Task: estimate the PBEsol ΔSCF on r2SCAN+rVV10 geometries result for a surface Co atom (bonded to 7 Si, and to Ti of the adsorbate; 0.4 Å below the adsorbate-free surface's top heavy atom) beside intact adsorbed TiCl4 on clean CoSi2(111) with the surface stacking sequence Si/Co/Si (coverage 0.91 × 10¹⁴ cm⁻²) (remark: its lab check passed, but had no case like this; at best metastable, as a reacted form is lower).
Answer: XPS chemical shift of Co 2p3/2 from the substrate component 0.19 eV

Q: What does PBEsol ΔSCF on r2SCAN+rVV10 geometries give for a surface Co atom (bonded to 9 Co, and to O of the adsorbate; 0.1 Å above the adsorbate-free surface's top heavy atom; one of 4 alike) beside intact adsorbed MoO2Cl2 on bare Co(0001) (coverage 1.19 per nm²) (remark: its lab check passed, but had no case like this; partly dissociated, with a bond stretched by over 18%; at best metastable, as a reacted form is lower; about the mean of a spin-split line)?
A: The XPS chemical shift of Co 2p3/2 from the substrate component is -0.18 eV.